Calculations on Al2TaNbO8 (Cm) (-1% biaxial strain in the (001) plane) with GGA-PBE (remark: doubtful) yield a hole mass (harmonic mean over directions) of 1.341 m_e.
Calculations on rhombohedral ordered Si0.5Sn0.5 (R3m) (-3% equibiaxial strain in (0001), other strain components zero) with GGA-PBE yield a hole mass (harmonic mean over directions) of 0.120 m_e, an energy relative to the unstrained cell of 23.95 meV/atom and a mean in-plane stress, positive in tension of -4.836 GPa.